Computed values

monoclinic CsRbAl2S4 (C2)
functional: HSE06
remark: doubtful: it includes the strain energy of another functional's geometry
excess enthalpy over a mechanical mixture of C2/c RbAlS2 and C2/c CsAlS2: 2.965 meV/atom